Computed values

Crystal & Symmetry & Case & Method & Result \\
\hline
W (wolfram) & Im-3m & ordered alloy formed by replacing 1 out of every 16 W atoms with S, charge-neutral W15S cell with P4mm symmetry & GGA-PBEsol & average cell edge a reduced to the host unit cell 3.149 Å; mean b lattice parameter, host cell 3.148 Å; mean cell parameter c, normalised to the host cell 3.148 Å \\
Ru (elemental ruthenium) & P63/mmc & ordered alloy formed by replacing 1 out of every 16 Ru atoms with Cd, charge-neutral Ru15Cd cell with P-6m2 symmetry & RPBE & average cell edge a reduced to the host unit cell 2.754 Å; mean cell parameter c, normalised to the host cell 4.361 Å \\